Within r2SCAN+D3, BiHgS2Cl [Pnma, #62] is found to have a ΔH_f of -0.57 eV atom⁻¹.